Computed values

formula, space group, theory, remark, result
CuCdGaS3, No. 8, PET-OMAD-S (machine-learned potential), -, "modulus of rigidity (Hill average) 25.81 GPa; Young's modulus (Voigt–Reuss–Hill average) 69.25 GPa; ν_VRH 0.342; polycrystalline longitudinal elastic wave velocity v_l 4.788 km/s; speed of sound (shear waves, polycrystal) 2.348 km/s; Debye temperature from elastic wave velocities 288.2 K"
YHgNS, No. 166, PET-OMat-S+D3(BJ) (machine-learned potential), doubtful: the cell is unstable against strain in DFT, modulus of rigidity (Hill average) 17.31 GPa; Young's modulus (Voigt–Reuss–Hill average) 46.24 GPa; C11 88.57 GPa; C12 26.01 GPa; C13 29.52 GPa; C33 75.66 GPa
Zr2NiSi2, No. 127, PET-OMat-S (machine-learned potential), -, modulus of rigidity (Hill average) 77.03 GPa; Young's modulus (Voigt–Reuss–Hill average) 195.8 GPa; C11 203.6 GPa; C12 84.60 GPa; C13 126.5 GPa; C33 215.3 GPa
SrSnSeO6, No. 149, DFT-PBEsol, -, modulus of rigidity (Hill average) 47.88 GPa; Young's modulus (Voigt–Reuss–Hill average) 124.1 GPa; C11 226.5 GPa; C12 109.9 GPa; C13 52.00 GPa
MgHg3ZnS5, No. 160, MACE-MPA-0 (machine-learned potential), -, modulus of rigidity (Hill average) 17.40 GPa; Young's modulus (Voigt–Reuss–Hill average) 47.00 GPa; C11 78.92 GPa; C12 38.52 GPa; C13 36.37 GPa; C33 92.32 GPa
ZnHgSeTe, No. 156, PET-OMAD-S (machine-learned potential), -, "modulus of rigidity (Hill average) 16.37 GPa; Young's modulus (Voigt–Reuss–Hill average) 44.10 GPa; ν_VRH 0.347; polycrystalline longitudinal elastic wave velocity v_l 3.173 km/s; speed of sound (shear waves, polycrystal) 1.537 km/s; Debye temperature from elastic wave velocities 168.7 K"
A15 Mo3Ga, No. 223, PET-OMAD-S (machine-learned potential), -, modulus of rigidity (Hill average) 122.3 GPa; Young's modulus (Voigt–Reuss–Hill average) 311.8 GPa; C11 444.1 GPa; C12 124.2 GPa; C44 102.1 GPa; ν_VRH 0.275
SrCaSe6, P-4, PET-OMat-S (machine-learned potential), -, modulus of rigidity (Hill average) 18.74 GPa; Young's modulus (Voigt–Reuss–Hill average) 48.06 GPa; C11 61.08 GPa; C12 42.72 GPa; C13 16.25 GPa; C33 62.07 GPa
GaAlO3, R3c, DFT (r2SCAN), -, modulus of rigidity (Hill average) 134.1 GPa; Young's modulus (Voigt–Reuss–Hill average) 340.4 GPa; C11 460.3 GPa; C12 176.7 GPa; C13 128.9 GPa
Hg2SnGeAs3P, No. 1, DFT-PBEsol, -, "modulus of rigidity (Hill average) 27.50 GPa; Young's modulus (Voigt–Reuss–Hill average) 71.57 GPa; frequency of the highest optical mode at Γ in the computed cell 333.0 cm^-1; energy of mixing ΔE_mix (reference states: Hg2SnGeP4 and Hg2SnGeAs4, both in space group I-4) 1.507 meV atom⁻¹; ν_VRH 0.301; polycrystalline longitudinal elastic wave velocity v_l 3.764 km/s"
YTlSe2, No. 194, PET-OMAD-S (machine-learned potential), -, modulus of rigidity (Hill average) 21.79 GPa; Young's modulus (Voigt–Reuss–Hill average) 55.76 GPa; C11 68.96 GPa; C12 26.48 GPa; C13 28.67 GPa; C33 74.63 GPa
Zn8Sn3GeO16, No. 8, MACE-MPA-0 (machine-learned potential), -, "modulus of rigidity (Hill average) 44.71 GPa; Young's modulus (Voigt–Reuss–Hill average) 121.2 GPa; frequency of the highest optical mode at Γ in the computed cell 662.0 cm^-1; energy of mixing ΔE_mix (reference states: Zn2GeO4 and Zn2SnO4, both in space group Imma) 1.265 meV atom⁻¹; ν_VRH 0.355; polycrystalline longitudinal elastic wave velocity v_l 5.749 km/s"
CsLiGeF6, No. 149, PET-MAD-S 1.6 (machine-learned potential), -, modulus of rigidity (Hill average) 13.42 GPa; Young's modulus (Voigt–Reuss–Hill average) 34.94 GPa; C11 45.99 GPa; C12 18.87 GPa; C13 19.26 GPa; C33 59.21 GPa
PtAs, No. 164, PET-OMat-S (machine-learned potential), -, modulus of rigidity (Hill average) 29.14 GPa; Young's modulus (Voigt–Reuss–Hill average) 80.72 GPa; C11 172.1 GPa; C12 116.5 GPa; C13 82.64 GPa; C33 153.7 GPa
MgZrPdAg, No. 216, PET-OMAD-S (machine-learned potential), -, modulus of rigidity (Hill average) 34.22 GPa; Young's modulus (Voigt–Reuss–Hill average) 93.08 GPa; C11 139.3 GPa; C12 96.80 GPa; C44 47.09 GPa; ν_VRH 0.360
Mg3IrAu2, No. 123, PET-OMAD-S (machine-learned potential), -, modulus of rigidity (Hill average) 41.22 GPa; Young's modulus (Voigt–Reuss–Hill average) 108.9 GPa; C11 142.5 GPa; C12 79.02 GPa; C13 90.58 GPa; C33 111.2 GPa
Pt3Pd3GeSi2, No. 189, PET-OMAD-S (machine-learned potential), -, modulus of rigidity (Hill average) 43.61 GPa; Young's modulus (Voigt–Reuss–Hill average) 121.9 GPa; C11 264.0 GPa; C12 191.3 GPa; C13 176.3 GPa; C33 201.1 GPa
BaSrPt, No. 107, PET-MAD-S 1.6 (machine-learned potential), -, modulus of rigidity (Hill average) 13.26 GPa; Young's modulus (Voigt–Reuss–Hill average) 34.06 GPa; C11 72.61 GPa; C12 15.19 GPa; C13 6.49 GPa; C33 44.30 GPa
HfGe3O8, No. 65, DFT (r2SCAN), -, "modulus of rigidity (Hill average) 132.8 GPa; Young's modulus (Voigt–Reuss–Hill average) 336.9 GPa; ν_VRH 0.269; polycrystalline longitudinal elastic wave velocity v_l 7.651 km/s; speed of sound (shear waves, polycrystal) 4.303 km/s"
Al4PAsSb2, No. 8, MACE-MPA-0 (machine-learned potential), -, "modulus of rigidity (Hill average) 28.86 GPa; Young's modulus (Voigt–Reuss–Hill average) 75.32 GPa; frequency of the highest optical mode at Γ in the computed cell 394.4 cm^-1; ν_VRH 0.305; theoretical Vickers hardness (H_v, empirical model) 4.357 GPa; polycrystalline longitudinal elastic wave velocity v_l 5.257 km/s"
KNaSnPbBr6, R3, PET-OMat-S (machine-learned potential), -, modulus of rigidity (Hill average) 4.63 GPa; Young's modulus (Voigt–Reuss–Hill average) 12.73 GPa; C11 21.82 GPa; C12 14.08 GPa; C13 14.26 GPa; C33 21.87 GPa
SrCd2PbTeSe3, No. 6, PET-OMAD-S (machine-learned potential), -, "modulus of rigidity (Hill average) 13.71 GPa; Young's modulus (Voigt–Reuss–Hill average) 36.87 GPa; ν_VRH 0.345; polycrystalline longitudinal elastic wave velocity v_l 3.118 km/s; speed of sound (shear waves, polycrystal) 1.518 km/s; Debye temperature from elastic wave velocities 161.9 K"
Ba2Rh2Si5Ge, No. 38, MACE-MPA-0 (machine-learned potential), -, "modulus of rigidity (Hill average) 42.11 GPa; Young's modulus (Voigt–Reuss–Hill average) 109.1 GPa; frequency of the highest optical mode at Γ in the computed cell 326.3 cm^-1; energy of mixing ΔE_mix (reference states: BaRhGe3 and BaRhSi3, both in space group I4mm) -2.319 meV atom⁻¹; ν_VRH 0.295; polycrystalline longitudinal elastic wave velocity v_l 5.040 km/s"
Pd4S3O, No. 121, PET-OMAD-S (machine-learned potential), -, "modulus of rigidity (Hill average) 20.17 GPa; Young's modulus (Voigt–Reuss–Hill average) 57.09 GPa; frequency of the highest optical mode at Γ in the computed cell 445.2 cm^-1; energy of mixing ΔE_mix (reference states: PdO and PdS, both in space group P42/mmc) 34.98 meV atom⁻¹; ν_VRH 0.415; polycrystalline longitudinal elastic wave velocity v_l 4.542 km/s"
Ca2Zn3CdSe4Te2, P1, MACE-MPA-0+D3(BJ) (machine-learned potential), -, "modulus of rigidity (Hill average) 16.27 GPa; Young's modulus (Voigt–Reuss–Hill average) 43.25 GPa; ν_VRH 0.330; polycrystalline longitudinal elastic wave velocity v_l 3.554 km/s; speed of sound (shear waves, polycrystal) 1.792 km/s; Debye temperature from elastic wave velocities 201.3 K"
In4GaN5, No. 44, DFT-PBEsol, -, "modulus of rigidity (Hill average) 59.80 GPa; Young's modulus (Voigt–Reuss–Hill average) 157.4 GPa; ν_VRH 0.317; theoretical Vickers hardness (H_v, empirical model) 9.029 GPa; polycrystalline longitudinal elastic wave velocity v_l 5.716 km/s; speed of sound (shear waves, polycrystal) 2.962 km/s"
In2AlBAs4, No. 38, PET-OMat-S (machine-learned potential), -, "modulus of rigidity (Hill average) 29.58 GPa; Young's modulus (Voigt–Reuss–Hill average) 76.63 GPa; ν_VRH 0.295; theoretical Vickers hardness (H_v, empirical model) 4.466 GPa; polycrystalline longitudinal elastic wave velocity v_l 4.525 km/s; speed of sound (shear waves, polycrystal) 2.438 km/s"
K2Sr2AsP, No. 115, PET-OMat-S (machine-learned potential), -, modulus of rigidity (Hill average) 12.17 GPa; Young's modulus (Voigt–Reuss–Hill average) 31.47 GPa; C11 40.22 GPa; C12 23.13 GPa; C13 12.66 GPa; C33 51.13 GPa
VCrPt4, No. 47, SevenNet-l3i5 (machine-learned potential), -, "modulus of rigidity (Hill average) 66.81 GPa; Young's modulus (Voigt–Reuss–Hill average) 183.1 GPa; ν_VRH 0.370; polycrystalline longitudinal elastic wave velocity v_l 4.389 km/s; speed of sound (shear waves, polycrystal) 1.993 km/s; Debye temperature from elastic wave velocities 274.1 K"
Co3PtN, No. 221, PET-OMat-S (machine-learned potential), -, modulus of rigidity (Hill average) 104.0 GPa; Young's modulus (Voigt–Reuss–Hill average) 268.6 GPa; C11 364.2 GPa; C12 140.6 GPa; C44 98.99 GPa; ν_VRH 0.292
CuGa3As2Se2, No. 115, PET-OMAD-S (machine-learned potential), -, modulus of rigidity (Hill average) 30.98 GPa; Young's modulus (Voigt–Reuss–Hill average) 80.14 GPa; C11 114.2 GPa; C12 29.25 GPa; C13 51.72 GPa; C33 88.48 GPa
Cu2TlBSe4, No. 82, DFT-PBEsol, -, "modulus of rigidity (Hill average) 27.37 GPa; Young's modulus (Voigt–Reuss–Hill average) 72.90 GPa; frequency of the highest optical mode at Γ in the computed cell 519.4 cm^-1; energy of mixing ΔE_mix (reference states: CuBSe2 and CuTlSe2, both in space group I-42d) 35.36 meV atom⁻¹; ν_VRH 0.332; polycrystalline longitudinal elastic wave velocity v_l 4.052 km/s"